InSc$_2$Se (P6$_3$/mmc), (10$\bar{1}$0) facet; RPBE (remark: on (10−10), N next to Sc, H to In and Sc); RPBE energy of NH$_3$ fragments coadsorbed on neighboring sites -0.95 eV
CsAg2BiS3 (P21/c); r2SCAN; minimum anti-site pair energy 1.21 eV
AlCoSm$_4$ (F$\bar{4}$3m); r2SCAN (remark: 4f moments left out; the magnetic order is undecided); largest site-resolved magnetic moment 0.40 μ_B; saturation magnetisation μ_0M_s 0.00 T; magnitude of the spin polarisation of the Fermi-level density of states 0.00 %; energy by which FM order is favored over the best competing order -1 meV per magnetic atom
BaIn$_4$ (I4/mmm), (112) facet; r2SCAN (remark: on (112), next to Ba and In); r2SCAN NH$_3$* dissociation barrier 1.90 eV; energy barrier for dissociating gaseous NH$_3$ on the surface (r²SCAN) 1.23 eV; adsorption energy ΔE$_{ads}$ of NH$_3$ dissociated into neighboring fragments, calculated with r2SCAN -0.04 eV; E$_{TS}$ for NH$_3$ dissociation in r2SCAN 1.23 eV
GaAlN2 (P3m1); HSE06; formation enthalpy -1.03 eV per atom
Ti3GeO8 (C222); derived from HSE06, and from the study of self-trapping (r2SCAN, with the carrier's self-interaction removed), with any spin-orbit correction; calculated band gap (including any spin-orbit correction) minus the self-trapped hole level depth 2.48 eV
wurtzite-kesterite AZTS; HSE06; net magnetic moment μ 0.00 Bohr magnetons per atom
Ru$_2$TaZr (P4/mmm); r2SCAN; average volume per atom 16.5 A^3/atom
WIr2 (Cmcm), (001) surface; r2SCAN; E$_{vac}$ − E$_F$ 5.18 eV
Hf$_5$Si$_4$ (P4$_1$2$_1$2), O interstitial defect; r2SCAN; O binding energy (one added atom) 3.38 eV; partial atomic volume of a single added O atom 8.3 Å³; difference in total cell magnetic moment (with minus without one interstitial O atom) 0.00 μ_B
SrTe$_3$Zr (Pnma); r2SCAN+rVV10; net magnetic moment μ 0.00 Bohr magnetons per atom
La3Ga4Ge4 (P2/m), neutral Ga vacancy, Ga-rich; r2SCAN+rVV10; formation energy E$_f$ 1.09 eV
Pd3Sn2Sb (Cmcm), (110) surface; RPBE; E$_{vac}$ − E$_F$ 4.38 eV
GaNTi$_2$ (P6$_3$/mmc); r2SCAN; shear modulus μ 120 GPa; elastic modulus 292 GPa
CdIn4Bi4S (R3m); r2SCAN+rVV10; bulk modulus B$_0$ 40 GPa
BaGeNa (Cmcm); LDA; bulk modulus B$_0$ 21 GPa
BaSrCaWO6 (#8); HSE06; formation enthalpy -2.83 eV per atom
K2Sn2O3 (R-3m); HSE06+D3; net magnetic moment μ 0.00 Bohr magnetons per atom
AsBO$_3$Sr$_3$ (P6$_3$/mmc); r2SCAN+rVV10; density 4.25 g cm⁻³; energy relative to competing phases -49 meV/atom; cohesion energy 5.61 eV per atom
chromous orthosilicate (Fddd); r2SCAN; shear modulus μ 69 GPa; elastic modulus 173 GPa
Ba$_3$MoN$_3$ (R$\bar{3}$), neutral missing N atom, N-rich; r2SCAN; formation energy E$_f$ 2.93 eV
Hf$_3$Te (P4/nmm); r2SCAN; shear modulus μ 31 GPa; elastic modulus 77 GPa
Ca3TlN (Pm-3m); r2SCAN+rVV10; calculated VBM–CBM gap 0.00 eV
Ta2Ga3Al3 (P-4m2); r2SCAN; density 8.69 g cm⁻³; energy relative to competing phases -1 meV/atom; cohesion energy 4.72 eV per atom; electronic DOS g(E$_F$) 0.13 per eV per atom